DFT results

formula	symmetry	theory	a-axis length [angstrom]	length of lattice vector c [angstrom]	mass density [g/cm^3]	mean distance to the closest neighbouring atom [angstrom]	min. internuclear distance [angstrom]
TiCo4Ge6	I-42m	DFT (r2SCAN)	6.097	8.494	7.568	2.322	2.271